Calculated properties

According to ωB97M-V/SMD//B3LYP-D4, the third transition state in the aqueous cleavage of the Ge-Si bond of GeH<sub>2</sub>(OH)-SiH<sub>3</sub> (a cluster model of SiGe) by OH⁻ with N(CH<sub>3</sub>)<sub>4</sub>⁺ (3 further explicit waters, etchant at 1 mol/L, its parts already together, associative path; at this point: H transfer) has an intrinsic atomic orbital charge on the central Ge of 1.13 e and an intrinsic atomic orbital charge on the leaving Si of 0.01 e.
At the r2SCAN+rVV10 level, a Ti atom (in C9H21O3Ti; bonded to 3 O, and to Si of the surface) of the adsorbed product of the step Si-H* + Ti(OiPr)4 → Si-Ti(OiPr)3* + iPrOH on H-terminated Si<sub>0.5</sub>Ge<sub>0.5</sub>(100)-(2×1) (one H per dimer atom) (adsorption density 0.82 nm⁻²) (remark: one random arrangement of the alloy; the product may have lower forms) shows a bond length Ti-O of 1.78 Å, a bond length Ti-Si (to the surface) of 2.60 Å and a height above the adsorbate-free surface's top heavy atom of 2.6 Å.
At the optB88-vdW//rev-vdW-DF2 level, the reaction 9 Cu(P(CH3)3)Cp(g) + 7 Al(CH3)3(g) → Cu9Al4(s) + 3 Al(CH3)2Cp(g) + 6 CpH(g) + 9 P(CH3)3(g) + 15/2 C2H4(g) + 9/2 H2(g) (remark: this method missed its lab check, putting depositions too far uphill) shows an electronic reaction energy of 1.12 eV, a reaction free energy with each gas at 1 bar (200 °C) of -7.16 eV, a reaction free energy with each gas at 1 bar (300 °C) of -8.64 eV and a reaction free energy with each gas at 1 bar (400 °C) of -10.08 eV.
At the r2SCAN level, an O atom (bonded to 2 Ga and 1 Zn; 3.27 Å from the defect) at an O vacancy (charge +2; the missing O was bonded to 1 Ga and 3 Zn; nearest metals Zn at 2.2 Å, Ga at 2.3 Å, Zn at 2.5 Å, Zn at 2.6 Å and Ga at 3.1 Å) in amorphous In-Ga-Zn oxide (In:Ga:Zn = 1:3:6) (remark: not checked against measurements; a learned potential made the glass; includes a lasting rearrangement of the glass; without the cell's charged background, about 0.2 eV higher per unit of positive charge; with the core hole its sign may differ) shows an initial-state O 1s binding-energy shift (relative to its element's mean in the defect-free film) of 0.16 eV and an initial-state O 1s binding-energy shift (relative to the same atom without the defect) of 0.30 eV.
At the HSE06 on r2SCAN geometries level, an O atom (bonded to 1 Ga and 2 Zn; 3.53 Å from the defect) at an O vacancy holding one H (charge +1; as H on metal; the missing O was bonded to 2 Ga and 1 Zn; nearest metals Ga at 1.9 Å, Ga at 2.0 Å, Zn at 2.6 Å, Zn at 3.0 Å and Zn at 3.4 Å) in amorphous gallium zinc oxide with an atomic Ga:Zn ratio of 1:5 (remark: such values missed their lab check; a learned potential made the glass) shows a quadrupole coupling C_Q of ¹⁷O of 5.81 MHz.
At the ωB97M-V//r2SCAN+rVV10 level, the reaction Zr* + 4 F* + 2 CO(g) → Zr vacancy + ZrF4(CO)2(g) at a top Zr atom (originally bonded to 6 F; already out on the surface, 6.4 Å from its lattice site) on fluorinated m-ZrO<sub>2</sub>(-111), F areal density 18.0 × 10¹⁴ cm⁻² (with surface reconstruction, 1.33 nm² surface cell) (remark: not checked against measurements; the surface has many rebuilt forms, and lower ones may exist; the surface is metastable, as it has a lower form) shows an overall reaction energy per atom removed of 1.99 eV.
According to a mean-field microkinetic model on r2SCAN+rVV10//rev-vdW-DF2 (worse than guessing on published processes), thermal IrAl ALD (substrate: Al/Ir-terminated IrAl(110), first pulse: IrCl(CO)<sub>3</sub>, second pulse: Al(CH<sub>3</sub>CH(CH<sub>2</sub>)CH<sub>3</sub>)3) (doses: 10 Pa for 2 s then 100 Pa for 10 s, with 5 s purges) (remark: this model missed its lab check; growth from the precursor alone may be false; the model has no sink for the precursor's carbon, so any that stays limits growth; saturation is unsure, as dense layers rebuild the surface; unlimited, CVD-like growth from an endless supply of gas, with solid C favoured) has a net Al growth per cycle (400 °C) of 83 atoms/nm² and a net Ir growth per cycle (400 °C) of 73 atoms/nm².
At the HSE06 level, an As vacancy near the HfO<sub>2</sub>/In-terminated InAs(001) interface (interface 1, upper (001) surface of InAs, cation-terminated, adjoining HfO<sub>2</sub>: site 1.9 Å within InAs, bonded to 4 In) (remark: one site in one model; one charge is only metastable; not converged with the cell's size; this method missed its lab check; includes rebonding) shows a vertical level above valence band of InAs (charge +1 to 0) of 1.14 eV, a relaxation energy after the vertical transition (charge +1 to 0) of 0.34 eV, a vertical level above valence band of InAs (charge 0 to +1) of 0.21 eV, a relaxation energy after the vertical transition (charge 0 to +1) of 0.59 eV and a mass-weighted displacement ΔQ between the charge states (+1/0) of 13.4 amu^½ Å.
At the rev-vdW-DF2 level, Si<sub>2</sub>Cl<sub>6</sub>* → SiCl<sub>2</sub>SiCl<sub>3</sub>* + Cl* on Si-terminated CoSi<sub>2</sub>(111) with 8.1 Cl nm⁻² preadsorbed (surface cell area 1.12 nm²) (remark: this method missed its lab check on clean surfaces' barriers; the surface itself rearranges; the saddle has no imaginary mode on a rigid slab; the layer rearranges into a higher form than its reference, and a lower one may exist; the saddle is mainly another motion than the bond's breaking) shows an activation barrier from the adsorbed reactant of 3.75 eV.
According to rev-vdW-DF2//r2SCAN+rVV10, the reaction La-O-H* + ZnEt2 → La-O-ZnEt* + C2H6 (next cycle's ligand exchange; following O-H* + LaCp3 → O-La(C5H5)2* + CpH and then O-La(C5H5)2* + H2O → O-La(C5H5)(OH)* + CpH and then O-La(C5H5)(OH)* + H2O → O-La(OH)2* + CpH; the grafted La is bonded to two O and two OH of the surface) on α-cristobalite SiO<sub>2</sub>(101) with a single-silanol density of 4.9 nm⁻² (1.63 nm² supercell) (remark: r2SCAN+rVV10 missed its lab check on barriers; a higher saddle may lie on the way; other bonds change too; the starting surface has a lower form) has an activation barrier (from the adsorbed state) of 0.59 eV.
At the RPBE//r2SCAN+rVV10 level, the reaction Mn* + PEt3(g) → Mn(PEt3)* at a top Mn atom (originally bonded to 5 Cl) on MnCl2(10-14) (1.58 nm² cell) (remark: not checked against measurements) shows a reaction energy of the ligand's uptake of -0.41 eV.
At the HSE06 level, a Si dangling bond (backed by three Si) with Sb in place of the Si near the interface of SiO2 on Si0.75Ge0.25(001) strained to Si (0.8 Å from interface 2 on the Si<sub>0.75</sub>Ge<sub>0.25</sub> side) (remark: one site in one model) shows a net spin moment (charge state 0) of 0.00 μB, a length of the Sb atom's shortest bond, to Si (charge state 0) of 2.595 Å and an intrinsic atomic orbital (IAO) charge of the Sb atom (charge state 0) of 0.09 e.